First-principles data

At the HISS level, a substitutional nitrogen impurity (N_O) in low-density (5.53 g cm⁻³) amorphous InGaZnO₄ (at an O site originally bonded to Zn at 1.98 Å, In at 2.15 Å, In at 2.40 Å, In at 2.40 Å) (remark: a learned potential made the glass; not checked against measurements, and a related check on crystals missed; a single hole may be bound too weakly; one site in one model) shows a (0/+) charge transition level below the CBM of 0.22 eV, a (-/0) charge transition level below the CBM of 0.81 eV, a (0/+) charge transition level above the VBM of 3.22 eV and a (-/0) charge transition level above the VBM of 2.64 eV.

At the HSE06-D3(BJ)//r2SCAN+rVV10 with a ωB97M-V cluster correction level, the etch step (*O)2Si(OH)2 + HF(g) → (*O)SiF(OH)2 + *OH (HF breaking the Si-O back bond; once the site has reacted with 1 H2O) on amorphous SiO2 with 4.1 OH per nm² (at the Si that starts bonded to O at 1.61, O at 1.63, O at 1.63 and O at 1.63 Å, whose 1.63 Å bond breaks, 1.45 nm² cell) (remark: not checked against measurements; one patch of a glass that a learned potential made; one site of one small amorphous model; the surface is metastable, as it has a lower form) shows an E_ads of the reactant (negative if bound) of -0.57 eV and an energy change on forming the product from the separated reactants of -0.36 eV.